First-principles data

KSn5Br11 (C2/m, No. 12) by r²SCAN+rVV10 → formation energy relative to the convex hull 74 meV atom⁻¹, atomisation energy per atom 2.94 eV per atom, calculated density 4.45 g/cm3, ΔE_f with SOC -0.894 eV per atom